the gas-phase reaction PtHMe(cod) → Pt(cod) + CH4, cod: 1,5-cyclooctadiene by PBE0-D3(BJ) (remark: not checked against measurements) → ΔH_298K for the reaction 168.3 kJ mol⁻¹, ΔS(298 K, 1 bar) for the reaction 150 J/(mol K)
gas-phase reaction HfCpCl3 + cyclo[OSiH2OSiH2OSiH2] → Hf(OSiH2OSiH2OSiH2Cl)CpCl2, second reactant: a molecular model of a siloxane ring of three Si; surface modeled: silica by PBE0-D3(BJ)//ωB97X-D3(BJ) (remark: not checked against measurements) → 298 K reaction enthalpy -19.8 kJ mol⁻¹
addition channel of the gas-phase VOCl₃ + CH₃OH reaction leading to V(CH₃O)(OH)Cl₃ by CCSD(T)//ωB97X-D3(BJ) (remark: not checked against measurements) → 298 K reaction enthalpy 53.5 kJ mol⁻¹
gas-phase reaction AlH(N(CH3)2)2 → AlH2(N(CH3)2) + CH3NCH2 by ωB97M-V//PBE0-D3(BJ) (remark: this method missed its lab check) → ΔH_298K of reaction 168.8 kJ mol⁻¹
gas-phase reaction GaMe2Et → GaHMe2 + C2H4 by r2SCAN-D4//PBE0-D3(BJ) (remark: not checked against measurements) → ΔH_298K for the reaction 116.2 kJ mol⁻¹
gas-phase reaction of IrCl(CO)₃ with HCl giving the oxidative-addition product IrHCl₂(CO)₃ by PW6B95-D3(BJ)//ωB97X-D3(BJ) (remark: the same calculation in ωB97M-V missed its lab check on transition metals' reaction enthalpies; the path may end in a higher isomer of the product) → 298 K reaction enthalpy -11.3 kJ mol⁻¹
gas-phase reaction Al(C2H5)2F → Al(C2H5)2 + F by ωB97M(2)//PBE0-D3(BJ) (remark: not checked against measurements) → ΔH_298K of reaction 665.7 kJ mol⁻¹
ligand exchange between IrF₆ and SiH₃N(CH₃)₂ to give Ir(N(CH₃)₂)F₅ and SiH₃F in the gas phase by ωB97M-V//ωB97X-D3(BJ) (remark: not checked against measurements; spin-contaminated; strong spin-orbit coupling is left out) → 298 K reaction enthalpy -269.6 kJ mol⁻¹, reaction Gibbs energy ΔrG at 100 °C and 1 bar -269.7 kJ mol⁻¹, reaction Gibbs energy ΔrG at 200 °C and 1 bar -269.4 kJ mol⁻¹, reaction Gibbs energy ΔrG at 300 °C and 1 bar -269.2 kJ mol⁻¹, reaction Gibbs energy ΔrG at 400 °C and 1 bar -269.0 kJ mol⁻¹
gas-phase reaction Ga(OtBu)3 + HF → GaF(OtBu)2 + tBuOH by PBE0-D3(BJ) (remark: not checked against measurements) → ΔH_298K for the reaction -20.3 kJ mol⁻¹, ΔS(298 K, 1 bar) for the reaction 56 J/(mol K)
gas-phase ligand exchange Ni(CH2CHCH2)Cp + AlI3 → NiCpI + Al(CH2CHCH2)I2 by ωB97M-V//ωB97X-D3(BJ) (remark: not checked against measurements) → 298 K reaction enthalpy 28.2 kJ mol⁻¹, reaction Gibbs energy ΔrG at 100 °C and 1 bar 15.5 kJ mol⁻¹, reaction Gibbs energy ΔrG at 200 °C and 1 bar 12.5 kJ mol⁻¹, reaction Gibbs energy ΔrG at 300 °C and 1 bar 9.6 kJ mol⁻¹, reaction Gibbs energy ΔrG at 400 °C and 1 bar 6.7 kJ mol⁻¹
gas-phase reaction Ba(OiPr)2 → BaH(OiPr) + Me2CO by PBE0-D3(BJ) (remark: not checked against measurements) → ΔH_298K for the reaction 218.7 kJ mol⁻¹, ΔS(298 K, 1 bar) for the reaction 181 J/(mol K)
the gas-phase oxidative addition Co(CH2CHCH2)(CO)2 + NH3 → CoH(CH2CHCH2)(NH2)(CO)2 by PBE0-D3(BJ)//ωB97X-D3(BJ) (remark: the same calculation in ωB97M-V missed its lab check on transition metals' reaction enthalpies; a species has a lower, rearranged form) → 298 K reaction enthalpy 122.5 kJ mol⁻¹
gas-phase reaction SiH3N(CH3)2 → SiHN(CH3)2 + H2 by optB88-vdW//PBE0-D3(BJ) (remark: not checked against measurements) → ΔH_298K of reaction 131.6 kJ mol⁻¹
the gas-phase reaction Sn(nBu)Cl3 → SnHCl3 + C4H8, C4H8: 1-butene by ωB97M(2)//PBE0-D3(BJ) (remark: not checked against measurements) → ΔH_298K for the reaction 131.3 kJ mol⁻¹
the gas-phase reaction Al(iPr-amd)I2 → AlI2 + iPr-amd, iPr-amd: N,N'-diisopropylacetamidinate by CCSD(T)//PBE0-D3(BJ) (remark: not checked against measurements) → ΔH_298K of reaction 518.0 kJ mol⁻¹
gas-phase reaction MoOF4 + SiH3OSiOSiH3 → MoO(SiF(OSiH3)2)F3, second reactant: a molecular model of a twofold Si, which is a silylene; surface modeled: silica by PBE0-D3(BJ)//ωB97X-D3(BJ) (remark: not checked against measurements) → 298 K reaction enthalpy -209.1 kJ mol⁻¹
gas-phase reaction Ti(OEt)4 + H2S → Ti(OEt)3(SH) + EtOH by ωB97M-V//PBE0-D3(BJ) (remark: not checked against measurements) → ΔH_298K for the reaction 31.7 kJ mol⁻¹, Gibbs energy change on reaction at 298 K and 1 bar 26 kJ mol⁻¹, Gibbs energy change on reaction at 500 K and 1 bar 19 kJ mol⁻¹, Gibbs energy change on reaction at 700 K and 1 bar 12 kJ mol⁻¹
gas-phase reaction PdCp(allyl) + HF → Pd(allyl)F + CpH by ωB97M(2)//PBE0-D3(BJ) (remark: not checked against measurements) → ΔH_298K for the reaction 121.5 kJ mol⁻¹
gas-phase reaction HfCl3(NHEt) → HfHCl3 + HN=CHMe by ωB97M-V//PBE0-D3(BJ) (remark: not checked against measurements) → ΔH_298K for the reaction 215.9 kJ mol⁻¹, Gibbs energy change on reaction at 298 K and 1 bar 169 kJ mol⁻¹, Gibbs energy change on reaction at 500 K and 1 bar 135 kJ mol⁻¹, Gibbs energy change on reaction at 700 K and 1 bar 101 kJ mol⁻¹
gas-phase protolysis MnCp2 + N2H4 → Mn(NH2NH)Cp + CpH by r2SCAN-D4//ωB97X-D3(BJ) (remark: the same calculation in ωB97M-V missed its lab check on transition metals' reaction enthalpies; a ground state's spin is unsure) → 298 K reaction enthalpy 72.8 kJ mol⁻¹
gas-phase reaction CO2 → CO + O by ωB97M-V//PBE0-D3(BJ) (remark: not checked against measurements) → ΔH_298K of reaction 531.0 kJ mol⁻¹
the gas-phase ligand exchange NbF5 + Al(CH3)2Cl → NbClF4 + Al(CH3)2F by r2SCAN-D4//ωB97X-D3(BJ) (remark: not checked against measurements) → 298 K reaction enthalpy 5.6 kJ mol⁻¹
HfCl₃ + HCl abstraction channel of the gas-phase H + HfCl₄ reaction by r2SCAN-D4//ωB97X-D3(BJ) (remark: the same calculation in ωB97M-V missed its lab check on transition metals' reaction enthalpies; strong spin-orbit coupling is left out) → 298 K reaction enthalpy 71.6 kJ mol⁻¹
gas-phase reaction Al(CH3CH(CH2)CH3)2(iPr-amd) → Al(CH3CH(CH3)NC(CH3)NCHCH3)(CH3CH(CH2)CH3)2 + CH3, iPr-amd: N,N'-diisopropylacetamidinate by r2SCAN+rVV10//PBE0-D3(BJ) (remark: not checked against measurements) → ΔH_298K of reaction 283.8 kJ mol⁻¹
gas-phase reaction SiH3(NEt2) → SiH(NEt2) + H2 by r2SCAN-D4//PBE0-D3(BJ) → ΔH_298K for the reaction 155.2 kJ mol⁻¹
gas-phase oxidative addition Rh(acac)(cod) + HCl → RhH(acac)(cod)Cl, acac: acetylacetonate, cod: 1,5-cyclooctadiene by PW6B95-D3(BJ)//ωB97X-D3(BJ) (remark: the same calculation in ωB97M-V missed its lab check on transition metals' reaction enthalpies; a species has a lower, rearranged form) → 298 K reaction enthalpy 8.5 kJ mol⁻¹
the gas-phase reaction Al(C2H5)2(acac) → Al(C2H5)(acac) + C2H5, acac: acetylacetonate by optB88-vdW//PBE0-D3(BJ) (remark: not checked against measurements) → ΔH_298K of reaction 297.1 kJ mol⁻¹
gas-phase reaction CH3CH2CHCH2 → CH3CHCHCH2 + H by optB88-vdW//PBE0-D3(BJ) (remark: not checked against measurements) → ΔH_298K of reaction 335.8 kJ mol⁻¹
gas-phase reaction MoO₂Cl₂ + SiH₃N(CH₃)₂ → MoO₂(N(CH₃)₂)Cl + SiH₃Cl by PBE0-D3(BJ)//ωB97X-D3(BJ) (remark: not checked against measurements) → 298 K reaction enthalpy -33.8 kJ mol⁻¹
gas-phase reaction PdCp(allyl) + NH3 → PdCp(NH2) + propene by CCSD(T)//PBE0-D3(BJ) (remark: not checked against measurements; a ground state's spin is unsure) → ΔH_298K for the reaction 157.3 kJ mol⁻¹
gas-phase reaction HN(CH3)2 + cyclo[OSiH2OSiH2] → CH3N(CH3)SiH2OSiH2OH, second reactant: a molecular model of a siloxane ring of two Si; surface modeled: silica by PW6B95-D3(BJ)//ωB97X-D3(BJ) (remark: not checked against measurements) → 298 K reaction enthalpy -82.3 kJ mol⁻¹
gas-phase insertion pathway from ZnCl₂ + SiF₂ to Zn(SiClF₂)Cl by CCSD(T)//ωB97X-D3(BJ) → 298 K reaction enthalpy -132.0 kJ mol⁻¹